DFT results

amorphous Al2O3 surface with an OH density of 7.2 nm⁻², bis(tert-butylimido)bis(dimethylamido)molybdenum adsorbed on a full inhibitor layer of ethanol (bound by EtOH + OH* → C2H5O* + H2O; 5.4 per nm²), less one molecule per cell,, in-plane cell area 1.11 nm² by transition-state theory on r2SCAN+rVV10 (remark: not checked against measurements; crowded by its periodic images; one patch of a glass that a learned potential made; the slab has a lower form; with estimated vibrations) → Arrhenius activation energy of molecular desorption (250 °C) 0.90 eV, log10 of the prefactor of molecular desorption in s⁻¹ (250 °C) 19.7, log10 of the rate constant of molecular desorption in s⁻¹ (150 °C) 9.0, log10 of the rate constant of molecular desorption in s⁻¹ (250 °C) 11.1, log10 of the rate constant of molecular desorption in s⁻¹ (350 °C) 12.5